DFT results

Crystal, Space group, System, Method, Result
NiFeMn, #107, -, PET-OMat-S (machine-learned potential), "elastic constant C44 108.8 GPa; frequency of the highest optical mode at Γ in the computed cell 232.2 cm-1; ν_VRH 0.245; longitudinal sound velocity v_l (polycrystalline) 4.590 km/s; speed of sound (shear waves, polycrystal) 2.668 km/s; Debye temperature (elastic) 392.9 K"
WTe2, -, "free-standing 2D crystal, two monolayers stacked with a 180° twist, tellurium over hollow sites", DFT-LDA, IP 4.24 eV
Ta2Zr2Si3Ge, Pm, -, DFT (PBEsol), mean atomic volume 16.8 Å³/atom
ordered In0.5Al0.5P0.5Sb0.5, #156, -, DFT (PBEsol), density of states N(E) averaged over approximately E_F ± 0.4 eV 0.131 states/eV per atom